Calculated properties

With PBE0-D3(BJ)//ωB97X-D3(BJ), we obtain for the gas-phase dissociative ionization e⁻ + ZnH(SH) → ZnH⁺ + SH + 2 e⁻ (remark: not checked against measurements) a 0 K thermochemical limit for the reaction of 11.53 eV.

With B2GP-PLYP-D3(BJ)//ωB97X-D3(BJ), we obtain for the gas-phase ion-pair formation e⁻ + SnF3Cl → SnF2Cl⁺ + F⁻ + e⁻ (remark: not checked against measurements) a 0 K thermochemical limit for the reaction of 10.72 eV.